DFT results

With DFT (r2SCAN), we obtain for Cs4SeSO6 (space group P3m1) a volume of 24.4 Å³ per atom.
With DFT-PBEsol, we obtain for ordered AlAs0.75P0.25 (space group Pm-3m, #221) a volume of 17.6 Å³ per atom.